First-principles data

As incorporated on the Sb sublattice (As_Sb) in ordered In0.25Al0.75Sb (I-42m, tetragonal) (6.25% As substitution) was studied in DFT-PBEsol, where its computed largest spacing between adjacent energy levels near the Fermi level equals 0.826 eV and its computed electronic gap between occupied and empty levels equals 0.826 eV.
Within DFT-HSE06, Te substituting for As (next to 2 Ga and 2 In) in InGa5P4As2 (Pm) (1 in 4) is found to have a computed electronic gap between occupied and empty levels of 0.000 eV.
Cu incorporated on the Au sublattice (Cu_Au) in Au3Ag7Zn (P3, trigonal) (1 in every 9 substituted) was studied in r2SCAN+D3(BJ)-ATM (remark: doubtful: it includes the strain energy of another functional's geometry), where its substitution energy equals 0.48 eV.
The (1 0 0) facet of SrRu2GeAs (I4mm, tetragonal) (4.2 Å slab) was studied in r2SCAN+rVV10, where its computed bandgap equals 0.00 eV.
The (11-20) surface of LaIrNi2 (R3m) (4.2 Å film) was studied in DFT-r2SCAN, where its average nearest-neighbour interatomic distance equals 2.416 Å, its film thickness t from the outermost nuclear positions equals 2.073 Å and its minimum interatomic distance equals 2.349 Å.
Within DFT-r2SCAN, Zn incorporated on the Cu sublattice (Zn_Cu) in NaCuHf2Se5 (P21/m, monoclinic) (1 in every 4 substituted) is found to have a lattice parameter a of 3.795 Å, a cell length b of 16.33 Å, a length of lattice vector c of 7.161 Å, a ⟨dNN⟩ (dopant site, 4-fold coordination) of 2.426 Å and a lattice volume change on a per-atom basis of 0.281 %.
Within DFT-PBEsol, the (0 1 0) facet of ordered PbS0.6Te0.4 (R-3m, rhombohedral) (4.3 Å slab) is found to have a conduction band minimum below the vacuum level of 3.30 eV.
Ca3Ag6Sn4Si2 (C2/m, monoclinic) was studied in DFT-r2SCAN, where its density equals 6.329 g/cm³, its average nearest-neighbour interatomic distance equals 2.741 Å, its lattice parameter a equals 11.27 Å, its cell length b equals 6.368 Å, its length of lattice vector c equals 11.01 Å and its conventional-cell β equals 120.5 deg.
The (0 1 0) facet of CeCoC2 (Cc, monoclinic) (5.2 Å slab) was studied in HISS (remark: doubtful: this k-mesh is coarse for a metal), where its conduction band minimum below the vacuum level equals 2.69 eV.
Within DFT-PBEsol, neutral interstitial Al (Al_i) in NbPd5Al (P4/mmm, tetragonal) (supercell of 28 atoms) is found to have an average DOS within approximately ±0.4 eV of the Fermi level of 0.619 states/eV per atom.
A neutral vacancy on the Al sublattice (V_Al) in LaAlGe (P-6m2, hexagonal) (vs. pure elements, 24 atoms/cell) was studied in MACE-MPA-0 (machine-learned potential), where its defect formation enthalpy ΔHf equals 0.44 eV.
The (1 0 1) facet of Ti2TaNi2Al5 (P4/mbm, tetragonal) (7.1 Å slab) was studied in DFT-r2SCAN, where its γ_surf equals 2.32 J m-2.